Computed values

At the r2SCAN+rVV10 level, Li2Cu2HfTe4 (C2/m) shows a 3d orbital population per Cu atom (occupied states) of 9.8, a Cu 3d-band center vs. EF (occupied states) of -3.02 eV, a 5d orbital population per Hf atom (occupied states) of 2.9, a 5s orbital population per Te atom (occupied states) of 1.8, a Te 5s-band center vs. EF (occupied states) of -11.81 eV and a 5p orbital population per Te atom (occupied states) of 4.7. At the r²SCAN level, the Ru-Ir-Ga compound RuIr4Ga5 (P4/mmm) shows a 4d orbital population per Ru atom (occupied states) of 7.5, a Ru 4d-band center vs. EF (occupied states) of -2.33 eV, a 5d orbital population per Ir atom (occupied states) of 8.1, an Ir 5d-band center vs. EF (occupied states) of -3.54 eV, a 4s orbital population per Ga atom (occupied states) of 1.0 and a Ga 4s-band center vs. EF (occupied states) of -8.46 eV. At the r²SCAN level, the Sc-Hf-Zr compound ScHfZr4 (Immm) shows a 3d orbital population per Sc atom (occupied states) of 1.7, a Sc 3d-band center vs. EF (occupied states) of -1.23 eV, a 5d orbital population per Hf atom (occupied states) of 2.8, a Hf 5d-band center vs. EF (occupied states) of -1.43 eV, a 4d orbital population per Zr atom (occupied states) of 3.3 and a Zr 4d-band center vs. EF (occupied states) of -1.28 eV. At the r2SCAN+U+rVV10 level, Fe(CF3SO3)2·6H2O (P-1) shows a 3d orbital population per Fe atom (occupied states) of 6.2, a centre of gravity of the occupied Fe 3d states with respect to the top of the valence band of -3.00 eV, a 1s orbital population per H atom (occupied states) of 0.3, a centre of gravity of the occupied H 1s states with respect to the top of the valence band of -8.97 eV, a 2p orbital population per C atom (occupied states) of 1.2 and a centre of gravity of the occupied C 2p states with respect to the top of the valence band of -9.41 eV. At the r²SCAN level, KNaGeF6 (Pnma) shows a 3p orbital population per K atom (occupied states) of 6.0, a centre of gravity of the occupied K 3p states with respect to the top of the valence band of -8.73 eV, a 4s orbital population per Ge atom (occupied states) of 0.5, a centre of gravity of the occupied Ge 4s states with respect to the top of the valence band of -6.11 eV, a 4p orbital population per Ge atom (occupied states) of 0.7 and a centre of gravity of the occupied Ge 4p states with respect to the top of the valence band of -3.41 eV. At the r2SCAN+U level, Na3Co5O10 (sodium cobalt oxide) (Cm) shows a 3d orbital population per Co atom (occupied states) of 7.1, a centre of gravity of the occupied Co 3d states with respect to the top of the valence band of -2.50 eV, a 2p orbital population per O atom (occupied states) of 5.0 and a centre of gravity of the occupied O 2p states with respect to the top of the valence band of -3.07 eV. At the r²SCAN level, the Sc-Au-In compound Sc3Au2In (P-3m1) shows a 5p orbital population per In atom (occupied states) of 2.9 and an In 5p-band center vs. EF (occupied states) of -2.70 eV. According to r²SCAN, the Pd-Au-Al compound Pd8AuAl2 (C2/m) has a 4d orbital population per Pd atom (occupied states) of 9.4, a Pd 4d-band center vs. EF (occupied states) of -2.72 eV, a 5d orbital population per Au atom (occupied states) of 9.7, an Au 5d-band center vs. EF (occupied states) of -4.16 eV, a 3p orbital population per Al atom (occupied states) of 1.9 and an Al 3p-band center vs. EF (occupied states) of -4.06 eV. According to r²SCAN, Sc4AlSnN (scandium aluminum tin nitride) (Cmcm) has a 3d orbital population per Sc atom (occupied states) of 1.7, a Sc 3d-band center vs. EF (occupied states) of -2.20 eV, a 3p orbital population per Al atom (occupied states) of 2.8, an Al 3p-band center vs. EF (occupied states) of -1.47 eV, a 5s orbital population per Sn atom (occupied states) of 1.4 and a Sn 5s-band center vs. EF (occupied states) of -7.77 eV. According to r2SCAN+U, Na3Cr(AsO4)(CO3) (P21/m) has a 4p orbital population per As atom (occupied states) of 1.2, a centre of gravity of the occupied As 4p states with respect to the top of the valence band of -7.25 eV, a 2p orbital population per O atom (occupied states) of 5.0 and a centre of gravity of the occupied O 2p states with respect to the top of the valence band of -5.16 eV. At the r²SCAN level, Ba2Zn4InAl3 (P-4m2) shows a 5p orbital population per In atom (occupied states) of 2.8, an In 5p-band center vs. EF (occupied states) of -2.50 eV, a 3p orbital population per Al atom (occupied states) of 3.0 and an Al 3p-band center vs. EF (occupied states) of -2.07 eV. At the r²SCAN level, Pb2FePaO8 (lead iron protactinium oxide) (Cmmm) shows a 6d orbital population per Pa atom (occupied states) of 1.5, a centre of gravity of the occupied Pa 6d states with respect to the top of the valence band of -3.65 eV, a 5f orbital population per Pa atom (occupied states) of 1.5, a centre of gravity of the occupied Pa 5f states with respect to the top of the valence band of -2.24 eV, a 2p orbital population per O atom (occupied states) of 4.8 and a centre of gravity of the occupied O 2p states with respect to the top of the valence band of -2.58 eV. According to r2SCAN+U, SrFe4O8 (P-1) has a 3d orbital population per Fe atom (occupied states) of 5.6, a centre of gravity of the occupied Fe 3d states with respect to the top of the valence band of -6.15 eV, a 2p orbital population per O atom (occupied states) of 5.1 and a centre of gravity of the occupied O 2p states with respect to the top of the valence band of -3.24 eV. According to r2SCAN+U, KV4O10 (potassium vanadium oxide) (Cmcm) has a 3p orbital population per K atom (occupied states) of 6.0, a K 3p-band center vs. EF (occupied states) of -12.87 eV, a 3d orbital population per V atom (occupied states) of 2.9, a V 3d-band center vs. EF (occupied states) of -5.04 eV, a 2p orbital population per O atom (occupied states) of 4.7 and an O 2p-band center vs. EF (occupied states) of -4.35 eV. According to r2SCAN+rVV10, Cs2AgVS4 (cesium silver vanadium sulfide) (Fddd) has a 5p orbital population per Cs atom (occupied states) of 6.0, a centre of gravity of the occupied Cs 5p states with respect to the top of the valence band of -7.83 eV, a 4d orbital population per Ag atom (occupied states) of 9.7, a centre of gravity of the occupied Ag 4d states with respect to the top of the valence band of -3.63 eV, a 3d orbital population per V atom (occupied states) of 3.8 and a centre of gravity of the occupied V 3d states with respect to the top of the valence band of -2.53 eV. At the r²SCAN level, Ca2MnPt3Ge4 (calcium manganese platinum germanide) (P-4m2) shows a 4p orbital population per Ge atom (occupied states) of 3.2 and a Ge 4p-band center vs. EF (occupied states) of -3.56 eV.